Simulation summary

With ωB97X-D3(BJ), we obtain for the homogeneous gas-phase silylation step HfF4 + Si2Cl6 → Hf(SiCl3)F3 + SiCl3F (remark: an atom bridges the metal and another atom in the product) a new Hf–Si bond length in the first product of 2.67 Å, a MBO of the newly formed Hf–Si bond in product 1 of 0.72 and a q_Hirshfeld(Hf) in product 1 of 0.81 e.